Q: What does hybrid DFT (HSE06) give for Sn on S's site in galena (PbS) (space group Fm-3m) (with the pure elements as reservoirs) (remark: a lower state may be missing; not checked against measurements)?
A: The formation energy with the Fermi level at midgap is 3.27 eV, the q minimizing the formation energy E_f(q) at E_F = E_g/2 above the VBM is -2 e and the defect formation energy of the -2 charge state for E_F at the valence band edge is 4.07 eV.

Task: estimate the r²SCAN with HSE06 band edges result for Rh on Ga's site in GaAl3P4 (space group P-43m) (an ordered alloy, with the pure elements as reservoirs) (remark: not checked against measurements).
Answer: formation energy with the Fermi level at midgap 2.11 eV and q minimizing the formation energy E_f(q) at E_F = E_g/2 above the VBM 0.00 e

Task: estimate the rev-vdW-DF2 with HSE06 band edges result for an interstitial Ni atom in antimonselite (antimony(III) selenide) (μ_i = μ_i(pure element) for every species) (remark: a lower state may be missing; not checked against measurements).
Answer: formation energy with the Fermi level at midgap 0.37 eV and q minimizing the formation energy E_f(q) at E_F = E_g/2 above the VBM 0.00 e

Q: What does r²SCAN with HSE06 band edges give for C on the Al site in ordered AlSb0.125As0.875 (space group F-43m) (ordered-alloy host, Wyckoff position 16e, coordinated by 3 As and 1 Sb (mean bond length 2.49 Å), elemental reservoirs) (remark: not checked against measurements)?
A: The formation energy with the Fermi level at midgap is 4.80 eV and the q minimizing the formation energy E_f(q) at E_F = E_g/2 above the VBM is 1 e.

Task: estimate the hybrid DFT (HSE06) result for Sn on In's site in InAl3As4 (space group P-43m) (an ordered alloy, with the pure elements as reservoirs) (remark: not checked against measurements).
Answer: formation energy with the Fermi level at midgap 0.69 eV, q minimizing the formation energy E_f(q) at E_F = E_g/2 above the VBM 1 e, defect formation energy of the +1 charge state for E_F at the valence band edge -0.39 eV, defect formation energy of the 0 charge state for E_F at the valence band edge 1.64 eV and defect formation energy of the -1 charge state for E_F at the valence band edge 3.72 eV

Task: estimate the hybrid DFT (HSE06) result for Fe on Bi's site in rhombohedral Bi2Te3 (space group R-3m) (with the pure elements as reservoirs) (remark: a hybrid suits this metal reservoir poorly; not checked against measurements).
Answer: formation energy with the Fermi level at midgap -0.01 eV, q minimizing the formation energy E_f(q) at E_F = E_g/2 above the VBM -1 e and defect formation energy of the -1 charge state for E_F at the valence band edge 0.42 eV

Task: estimate the hybrid DFT (HSE06) result for an interstitial Ru atom in normal spinel magnesium aluminum oxide (μ_i = μ_i(pure element) for every species) (remark: a lower state may be missing; a hybrid suits this metal reservoir poorly; not checked against measurements).
Answer: formation energy with the Fermi level at midgap 6.58 eV, q minimizing the formation energy E_f(q) at E_F = E_g/2 above the VBM 2 e, defect formation energy of the +3 charge state for E_F at the valence band edge -3.14 eV, defect formation energy of the +2 charge state for E_F at the valence band edge -0.60 eV, defect formation energy of the +1 charge state for E_F at the valence band edge 4.39 eV and defect formation energy of the 0 charge state for E_F at the valence band edge 9.62 eV

Q: What does r²SCAN+rVV10 with HSE06 band edges give for H on the Te site in cadmium(II) telluride (CdTe) (μ_i = μ_i(pure element) for every species) (remark: not checked against measurements)?
A: The formation energy with the Fermi level at midgap is 2.51 eV and the q minimizing the formation energy E_f(q) at E_F = E_g/2 above the VBM is 1 e.

Task: estimate the rev-vdW-DF2 with HSE06 band edges result for an interstitial Ta atom in ordered ZnSe0.25S0.75 (space group P-43m) (ordered alloy, elemental reference states for all atomic chemical potentials) (remark: a lower state may be missing; not checked against measurements).
Answer: formation energy with the Fermi level at midgap 4.10 eV and q minimizing the formation energy E_f(q) at E_F = E_g/2 above the VBM 2 e

Q: What does rev-vdW-DF2 with HSE06 band edges give for Nb on In's site in wurtzite InN (space group P63mc) (with the pure elements as reservoirs) (remark: an unsure finite-size correction; not checked against measurements)?
A: The formation energy with the Fermi level at midgap is -4.40 eV and the q minimizing the formation energy E_f(q) at E_F = E_g/2 above the VBM is 2 e.

Q: What does r²SCAN+rVV10 with HSE06 band edges give for P on the Mg site in ordered Mg0.5Zn0.5Se (space group P-4m2) (ordered alloy, elemental reference states for all atomic chemical potentials) (remark: not checked against measurements)?
A: The formation energy with the Fermi level at midgap is 4.69 eV and the q minimizing the formation energy E_f(q) at E_F = E_g/2 above the VBM is 1 e.

Q: What does hybrid DFT (HSE06) give for Sc on Ge's site in Ge4Se3S (space group P-1) (an ordered alloy, on the 2i site with 1 S + 2 Se neighbours at a mean 2.53 Å, with the pure elements as reservoirs) (remark: a hybrid suits this metal reservoir poorly; not checked against measurements)?
A: The formation energy with the Fermi level at midgap is -2.95 eV, the q minimizing the formation energy E_f(q) at E_F = E_g/2 above the VBM is 1 e, the defect formation energy of the +1 charge state for E_F at the valence band edge is -3.68 eV and the defect formation energy of the 0 charge state for E_F at the valence band edge is -2.44 eV.

Q: What does r²SCAN+rVV10 with HSE06 band edges give for an interstitial Mn atom in 2H-molybdenum(IV) selenide (space group P63/mmc) (μ_i = μ_i(pure element) for every species) (remark: a lower state may be missing; not checked against measurements)?
A: The formation energy with the Fermi level at midgap is 1.13 eV and the q minimizing the formation energy E_f(q) at E_F = E_g/2 above the VBM is 2 e.

Q: What does rev-vdW-DF2 with HSE06 band edges give for Cd on Sb's site in rhombohedral Sb2Te3 (space group R-3m) (with the pure elements as reservoirs) (remark: an unsure finite-size correction; not checked against measurements)?
A: The formation energy with the Fermi level at midgap is -0.51 eV and the q minimizing the formation energy E_f(q) at E_F = E_g/2 above the VBM is -1 e.

Q: What does rev-vdW-DF2 with HSE06 band edges give for interstitial Pd in zinc-blende AlP (space group F-43m) (with the pure elements as reservoirs) (remark: a lower state may be missing; not checked against measurements)?
A: The formation energy with the Fermi level at midgap is 0.79 eV and the q minimizing the formation energy E_f(q) at E_F = E_g/2 above the VBM is 0.00 e.

Task: estimate the hybrid DFT (HSE06) result for Zn on the In site in ordered In0.25Al0.75P (space group P-43m) (ordered alloy, elemental reference states for all atomic chemical potentials) (remark: not checked against measurements).
Answer: formation energy with the Fermi level at midgap 0.23 eV, q minimizing the formation energy E_f(q) at E_F = E_g/2 above the VBM -1 e, defect formation energy of the 0 charge state for E_F at the valence band edge 1.14 eV and defect formation energy of the -1 charge state for E_F at the valence band edge 1.43 eV

Task: estimate the r²SCAN with HSE06 band edges result for Co on Zn's site in MgZn7Se8 (space group F-43m) (an ordered alloy, on the 4b site with 4 Se neighbours at a mean 2.47 Å, with the pure elements as reservoirs) (remark: not checked against measurements).
Answer: formation energy with the Fermi level at midgap 1.12 eV and q minimizing the formation energy E_f(q) at E_F = E_g/2 above the VBM 0.00 e

Q: What does hybrid DFT (HSE06) give for Se on the S site in hawleyite (cadmium(II) sulfide) (μ_i = μ_i(pure element) for every species) (remark: not checked against measurements)?
A: The formation energy with the Fermi level at midgap is 0.08 eV, the q minimizing the formation energy E_f(q) at E_F = E_g/2 above the VBM is 0.00 e and the defect formation energy of the 0 charge state for E_F at the valence band edge is 0.08 eV.

Task: estimate the rev-vdW-DF2 with HSE06 band edges result for Al on the Ta site in Aurivillius-phase SBT (space group Cmc21) (μ_i = μ_i(pure element) for every species) (remark: not checked against measurements).
Answer: formation energy with the Fermi level at midgap 2.79 eV and q minimizing the formation energy E_f(q) at E_F = E_g/2 above the VBM -2 e

Task: estimate the rev-vdW-DF2 with HSE06 band edges result for Mn on Ba's site in rhombohedral BaTiO3 (space group R3m) (with the pure elements as reservoirs) (remark: not checked against measurements).
Answer: formation energy with the Fermi level at midgap 4.33 eV and q minimizing the formation energy E_f(q) at E_F = E_g/2 above the VBM 1 e

Q: What does r²SCAN with HSE06 band edges give for K on the Y site in rhombohedral yttrium oxide fluoride (μ_i = μ_i(pure element) for every species) (remark: not checked against measurements)?
A: The formation energy with the Fermi level at midgap is 6.32 eV and the q minimizing the formation energy E_f(q) at E_F = E_g/2 above the VBM is -2 e.

Task: estimate the r²SCAN with HSE06 band edges result for Se on the O site in ordered Hf0.5Zr0.5O2 (space group P-1) (ordered alloy, host site 2i (neighbors: 1 × Hf, 2 × Zr, 1 × O, ⟨d⟩ = 2.20 Å), μ_i = μ_i(pure element)) (remark: not checked against measurements).
Answer: formation energy with the Fermi level at midgap 6.52 eV and q minimizing the formation energy E_f(q) at E_F = E_g/2 above the VBM 0.00 e

Q: What does rev-vdW-DF2 with HSE06 band edges give for Re on the Ti site in rutile titania (μ_i = μ_i(pure element) for every species) (remark: not checked against measurements)?
A: The formation energy with the Fermi level at midgap is 3.49 eV and the q minimizing the formation energy E_f(q) at E_F = E_g/2 above the VBM is 3 e.

Task: estimate the hybrid DFT (HSE06) result for Fe on the Li site in trigonal LN (μ_i = μ_i(pure element) for every species) (remark: a hybrid suits this metal reservoir poorly; not checked against measurements).
Answer: formation energy with the Fermi level at midgap -0.03 eV, q minimizing the formation energy E_f(q) at E_F = E_g/2 above the VBM 2 e, defect formation energy of the +5 charge state for E_F at the valence band edge -7.84 eV, defect formation energy of the +4 charge state for E_F at the valence band edge -7.02 eV, defect formation energy of the +3 charge state for E_F at the valence band edge -6.10 eV and defect formation energy of the +2 charge state for E_F at the valence band edge -5.16 eV